crystalline Tc3Zr on amorphous ZrO2 with 7 O/nm² between them by r2SCAN (remark: a learned potential made the glass; this method failed its lab check) => WF_eff 4.065 eV
a-ZrO2 with a crystalline WZn overlayer, interfacial oxygen 2 nm⁻² by r2SCAN (remark: a learned potential made the glass; this method failed its lab check) => WF_eff 3.994 eV
a-ZrO2 with a Pd3Mo overlayer by r2SCAN (remark: a learned potential made the glass; this method failed a lab check: effective work function on HfO₂) => WF_eff 4.607 eV
a-HfO2 with a NbW overlayer by r2SCAN (remark: a learned potential made the glass; this method failed a lab check: effective work function on HfO₂) => WF_eff 3.777 eV
Os3Cr on amorphous HfSiO4 by r2SCAN (remark: a learned potential made the glass; this method failed a lab check: effective work function on HfO₂) => WF_eff 4.596 eV
largely disordered Zr3Pd on amorphous Al2O3 with 7 O/nm² between them by r2SCAN (remark: a learned potential made the glass; this method failed its lab check) => WF_eff 3.508 eV
a-SiO2 with a Sr3Nb overlayer by r2SCAN (remark: a learned potential made the glass) => WF_eff 2.767 eV, workfunction of the detached gate metal 2.507 eV
a-ZrO2 with a crystalline HfZrN2 overlayer, interfacial oxygen 4.5 nm⁻² by r2SCAN (remark: a learned potential made the glass; this method failed its lab check) => WF_eff 3.730 eV